Calculated properties

compound, space group, functional, result
orthorhombic MgYKSe3, Cmcm, r2SCAN+rVV10, ΔEf -1.80 eV per atom
trigonal MgY6Si2S14, P3, r2SCAN, VB1–VB2 splitting 0.00 eV
orthorhombic SnCuCo2Ge, Pmma, r2SCAN, net magnetization 0.22 μ_B/atom
tetragonal V2BaAs2, I4/mmm, r2SCAN, logarithmic volume derivative of the magnetic moment 1.75; hydrostatic bulk modulus 61.0 GPa